Simulation summary

Task: estimate the r²SCAN result for Nb4GaC3 in P63/mmc (-0.8% equibiaxial strain in (0001)).
Answer: lattice constant a 3.128 Å, lattice constant c 24.09 Å, density 7.769 g/cm³, mean distance to the nearest neighbour 2.272 Å, shortest distance from Nb to its first shell of neighbours 2.158 Å and longest distance from Nb to its first shell of neighbours 2.250 Å

Task: estimate the r²SCAN result for Pb3CdS2Se2 in R-3m.
Answer: lattice constant a 4.200 Å, lattice constant c 41.28 Å, density 7.551 g/cm³ and mean distance to the nearest neighbour 2.946 Å

Q: What does PBEsol give for UPS in P4/nmm?
A: The lattice constant a is 3.713 Å, the lattice constant c is 7.767 Å, the density is 9.336 g/cm³ and the mean distance to the nearest neighbour is 2.673 Å.
Measurements on it find a = 3.813, c = 7.981 Å (ZrSiS type).

Task: estimate the PBEsol result for Fe5CoGa2 in Pbam.
Answer: lattice constant a 5.094 Å, lattice constant b 10.19 Å, lattice constant c 3.572 Å, density 8.558 g/cm³, mean distance to the nearest neighbour 2.507 Å and shortest distance from Fe to its first shell of neighbours 2.511 Å